r2SCAN+rVV10 run on trigonal ordered PtS0.5SeTe0.5 in P3m1, trigonal finished: density of states within about 0.4 eV of the Fermi level = 0.218 states/eV per atom
r2SCAN run on monoclinic ordered Hf0.5Ti0.5Si2 in C2/m, monoclinic finished: density of states within about 0.4 eV of the Fermi level = 0.242 states/eV per atom
PBE+D3(BJ) run on Mo3ReS8 in Imm2 finished: density of states within about 0.4 eV of the Fermi level = 0.240 states/eV per atom
PBEsol run on orthorhombic Ti3Ta2Si3 in Ama2, orthorhombic finished: density of states within about 0.4 eV of the Fermi level = 0.766 states/eV per atom
r2SCAN run on trigonal FeCo2Ni in P3m1, trigonal, neutral Ni vacancy, 36-atom cell finished: density of states within about 0.4 eV of the Fermi level = 0.761 states/eV per atom, spin polarisation near the Fermi level = -63.24 %, net spin moment of the cell = 61.17 μB, largest spin moment on one atom = 2.850 μB
BLYP run on trigonal HfTi2C3 in P-3m1, trigonal, W at the Ti position, 25% W finished: density of states within about 0.4 eV of the Fermi level = 0.225 states/eV per atom
revPBE+D3(BJ) run on LaCu2Si2 in I4/mmm, Ge substituting for Si, 1 in 10 finished: density of states within about 0.4 eV of the Fermi level = 0.260 states/eV per atom
LDA run on MnGa4 in Im-3m, neutral Ga interstitial, 30-atom cell finished: density of states within about 0.4 eV of the Fermi level = 0.466 states/eV per atom, spin polarisation near the Fermi level = 4.80 %, net spin moment of the cell = 0.846 μB, largest spin moment on one atom = 1.410 μB
LDA run on trigonal ordered PtS0.5Se1.5 in P3m1, trigonal, Sb at the Se position (site 3 of 3), 16.7% Sb finished: density of states within about 0.4 eV of the Fermi level = 0.273 states/eV per atom
rSCAN run on hexagonal Mg3Au in P63/mmc, hexagonal finished: density of states within about 0.4 eV of the Fermi level = 0.295 states/eV per atom
r2SCAN+rVV10 run on FeCoPtNi in P2/m finished: density of states within about 0.4 eV of the Fermi level = 0.681 states/eV per atom, spin polarisation near the Fermi level = -56.42 %, largest spin moment on one atom = 3.125 μB
WC run on trigonal TaSi3C4 in P3m1, trigonal, N at the C position (site 2 of 8), 12.5% N finished: density of states within about 0.4 eV of the Fermi level = 0.195 states/eV per atom
PBE+rVV10L run on hexagonal ordered Sc0.5Al0.5Hf2N in P-6m2, hexagonal finished: density of states within about 0.4 eV of the Fermi level = 0.642 states/eV per atom
vdW-DF-cx run on trigonal NbWS3Te in P3m1, trigonal (remark: doubtful) finished: density of states within about 0.4 eV of the Fermi level = 0.475 states/eV per atom
PBEsol run on orthorhombic ordered W0.125Mo0.875N in Pmm2, orthorhombic, P at the N position (site 3 of 4), 6.25% P finished: density of states within about 0.4 eV of the Fermi level = 0.426 states/eV per atom
vdW-DF-cx run on L12 Pd3Pt in Pm-3m finished: density of states within about 0.4 eV of the Fermi level = 1.538 states/eV per atom